compound, case, theory, remark, result
hydrogenated amorphous silicon (a-Si:H) containing 10% hydrogen (H12Si108 supercell), "reaction Si-Si + H2 → Si-H + H-Si of one molecule with one Si-Si bond, at one 2.43 Å bond picked for a low product, with the attacked Si bonded to 4 Si, and the leaving Si to 4 Si at angles of 62°, 91° and 119° to the bond", PBE0-D3(BJ) on r²SCAN+rVV10 geometries, a learned potential made the glass; the highest of 2 saddles; a higher saddle may lie on the way, theoretical gamma-point energy gap of the simulation cell at the TS geometry 1.91 eV
hydrogenated amorphous SiC with 42 atomic percent hydrogen (simulated as Si40C44H60), "reaction Si-C + HF → Si-F + H-C of one molecule with one Si-C bond, single 1.9 Å bond chosen for low ETS, 4 C around the attacked Si and 4 Si around the leaving C, whose other bonds make 84°, 104° and 136° with this one", PBE0-D3(BJ) on r²SCAN+rVV10 geometries, the glass is a bond-switching model, "theoretical zone-centre energy gap of the cell prior to the molecule's arrival 4.57 eV; theoretical band gap Eg of the simulation cell (Γ point, pre-reactive complex) 4.57 eV; theoretical gamma-point energy gap of the simulation cell at the TS geometry 4.52 eV; theoretical Γ-point band gap of the product supercell 4.60 eV"
"amorphous Si40O70 (SiOₓ, x = 1.75)", "reaction Si-O + NH3 → Si-NH2 + H-O of one molecule with one Si-O bond, a single typical 1.61 Å bond between the attacked Si (bound to 4 O) and the leaving O (bound to 2 Si, bond angle 142°)", r²SCAN+rVV10, the glass is a bond-switching model, "theoretical zone-centre energy gap of the cell prior to the molecule's arrival 5.02 eV; theoretical band gap Eg of the simulation cell (Γ point, pre-reactive complex) 4.98 eV; theoretical gamma-point energy gap of the simulation cell at the TS geometry 4.90 eV; theoretical Γ-point band gap of the product supercell 5.03 eV"
"amorphous Si44O66 (SiOₓ, x = 1.5)", "reaction Si-Si + NH3 → Si-NH2 + H-Si of one molecule with one Si-Si bond, at one 2.42 Å bond selected for low transition-state energy, attacked Si coordinated by 2 O and 2 Si, leaving Si by 2 O and 2 Si, its other bonds at 101°, 105° and 125° to the breaking bond", PBE0-D3(BJ) on r²SCAN+rVV10 geometries, the glass is a bond-switching model, "theoretical zone-centre energy gap of the cell prior to the molecule's arrival 4.65 eV; theoretical band gap Eg of the simulation cell (Γ point, pre-reactive complex) 4.00 eV; theoretical Γ-point band gap of the product supercell 4.91 eV"
hydrogenated amorphous silicon carbonitride (SiCN:H) with 39% H (modelled as Si36N22C28H54), "reaction Si-CH3 + HCl → Si-Cl + CH4 of one molecule with one Si-CH3 bond, at one 1.87 Å bond picked as typical, with the attacked Si bonded to 1 H and 3 C, and the leaving C to 3 H and 1 Si at angles of 105°, 113° and 114° to the bond", r²SCAN+rVV10, the glass is a bond-switching model; the highest of 2 saddles; a higher saddle may lie on the way, theoretical gamma-point energy gap of the simulation cell at the TS geometry 3.62 eV
amorphous GeO2, "reaction Ge-O + HF → Ge-F + H-O of one molecule with one Ge-O bond, at one 1.76 Å bond picked as typical, with the attacked Ge bonded to O at 1.75, O at 1.76, O at 1.77 and O at 1.77 Å, and the leaving O to 2 Ge at an angle of 126° to the bond", PBE0-D3(BJ) on r²SCAN+rVV10 geometries, a learned potential made the glass, "theoretical zone-centre energy gap of the cell prior to the molecule's arrival 5.71 eV; theoretical band gap Eg of the simulation cell (Γ point, pre-reactive complex) 5.61 eV"
amorphous Hf2Si2O5N2, "reaction Hf-N + NH3 → Hf-NH2 + H-N of one molecule with one Hf-N bond, at one 2.06 Å bond picked for a low transition state, with the attacked Hf bonded to 3 O and 2 N, and the leaving N to 4 Hf at angles of 94°, 103° and 136° to the bond", PBE0-D3(BJ) on r²SCAN+rVV10 geometries, a learned potential made the glass, "theoretical zone-centre energy gap of the cell prior to the molecule's arrival 4.85 eV; theoretical band gap Eg of the simulation cell (Γ point, pre-reactive complex) 4.95 eV"
Si28B24N54C8H10 model of amorphous SiBCN with 8 at.% hydrogen, "reaction Si-N + H2 → Si-H + H-N of one molecule with one Si-N bond, one scissile bond of 1.97 Å picked for a low-energy TS, attacked Si centre bearing 4 N, departing N bearing 1 B and 3 Si at 82°, 106° and 126° to the scissile bond", PBE0-D3(BJ) on r²SCAN+rVV10 geometries, the glass is a bond-switching model; this glass's gap and easiest reactions may be those of defects, "theoretical zone-centre energy gap of the cell prior to the molecule's arrival 4.09 eV; theoretical band gap Eg of the simulation cell (Γ point, pre-reactive complex) 4.08 eV; theoretical gamma-point energy gap of the simulation cell at the TS geometry 4.00 eV; theoretical Γ-point band gap of the product supercell 3.95 eV"